First-principles data

With r2SCAN, we obtain for tetragonal SrZn(CO₃)₂ [P-4n2, no. 118] a volume of 13 A^3/atom.

With DD-RSH-CAM with spin-orbit coupling, we obtain for Ba2AlF7 [P42/m] a calculated excess of the smallest direct bandgap over the fundamental bandgap at the DD-RSH-CAM level of 0.00 eV.

As measured, FeF3 (R-3c) has a formation enthalpy of -1042 kJ/mol (298 K). Calculations on rhombohedral FeF₃ [R32, no. 155] with r2SCAN+U yield an E_f of -2.6 eV/atom.

With r2SCAN, we obtain for tetragonal LaCo₂As₂ [I4/mmm, no. 139] a strain ε of the best symmetry-retaining coincidence lattice with Fe(001) of 0.3 %, a MCIA on the iron (001) substrate for mismatch up to 2% of 16 Å² and an ε_misfit on Fe(001) (best simple lattice match) of 0.3 %.